First-principles data

formula, symmetry, theory, result
Ag3SeF, R3, DFT-r2SCAN, hole mass (in the ab plane) 1.0 m_e; hole mass (along c) 0.56 m_e
Mg₂NiWO₆, R3, r2SCAN+U, hole mass (in the ab plane) 5.2 m_e; hole mass (along c) 6.6 m_e
Mg₃AsN, R3̄c, DFT-r2SCAN, hole mass (in the ab plane) 0.69 m_e; hole mass (along c) 0.46 m_e
ZnIn₂SnO₆, R3, DFT-r2SCAN, hole mass (in the ab plane) 3.8 m_e; hole mass (along c) 4.6 m_e
SrPb2CrCl8, P2/m, r2SCAN+U+rVV10, hole mass (along c) 3.1 m_e
RhIrBr₆, C2, r2SCAN+rVV10, hole mass (at 17° from a) 1.4 m_e; hole mass (along b) 1.9 m_e; hole mass (at 17° from the normal to the ab plane) 2.7 m_e
Ca₂InMoO₆, P2₁/c, r2SCAN+U, hole mass (along b) 5.7 m_e; hole mass (at 20° from [101]) 9.3 m_e; hole mass (at 15° from [10−1]) 20 m_e
Y₂CS, R3m, DFT-r2SCAN, hole mass (in the ab plane) 0.51 m_e; hole mass (along c) 1.2 m_e
Na4Li5(BO3)3, C2/c, DFT-r2SCAN, hole mass (at 4° from c) 6.9 m_e; hole mass (along b) 16 m_e; hole mass (at 4° from the normal to the bc plane) 39 m_e
AgMnO₂, C2/m, r2SCAN+U, hole mass (at 6° from the normal to the bc plane) 1.7 m_e; hole mass (along b) 2.3 m_e; hole mass (at 6° from c) 5.0 m_e
LiLa₃SiS₇, P6₃, DFT-r2SCAN, hole mass (in the ab plane) 2.7 m_e; hole mass (along c) 0.36 m_e
BaCaCdSe3, Cmcm, r2SCAN+rVV10, hole mass (along c) 0.53 m_e; hole mass (along a) 1.2 m_e; hole mass (along b) 1.9 m_e
RbTlO₂, R3̄m, DFT-r2SCAN, hole mass (in the ab plane) 1.6 m_e; hole mass (along c) 4.3 m_e
C₁₀H₈Cl₂N₂OPb, C2, r2SCAN+rVV10, hole mass (along b) 4.3 m_e
Rb₂SrOs₂O₇, I4/mmm, DFT-r2SCAN, hole mass (in the ab plane) 2.1 m_e
ordered Sr₂NBr₀.₅Cl₀.₅, P2/m, DFT-r2SCAN, hole mass (along b) 11 m_e; hole mass (along a) 12 m_e; hole mass (normal to the ab plane) 41 m_e